Calculated properties

We ran r²SCAN on GaAl2C (P6_3/mmc) and found that its calculated VBM–CBM gap is 0.00 eV.